## Mn8 Nb1 Zr3 (Cm)
r²SCAN results
Zr 4d PDOS at EF (states/eV/Zr atom): 0.79
Nb 4d PDOS at EF (states/eV/Nb atom): 0.95
Mn 3d PDOS at EF (states/eV/Mn atom): 0.50

## C3H4BrCdN3S (P21/c)
r2SCAN+rVV10 results
mean Cd Bader volume: 17.9 Å3
mean C Bader volume: 8.4 Å3
mean N Bader volume: 12.3 Å3
mean H Bader volume: 6.3 Å3
mean S Bader volume: 27.8 Å3
mean Br Bader volume: 42.2 Å3

## Cs2PbGeBr6 (Fm-3m)
r2SCAN shifted to the HSE06 gap with spin–orbit coupling results
RI (long-wavelength limit): 2.42
electronic dielectric constant: 5.85
index of refraction at 589 nm: 2.76
direct absorption edge (α = 1 μm⁻¹): 0.86 eV
calculated absorption onset energy minus bandgap: 0.14 eV
direct absorption edge (α = 10 μm⁻¹): 2.12 eV

## ZnMnGa4Se8 (C2)
r2SCAN+rVV10 results
mean atomic volume: 24.1 Å3/atom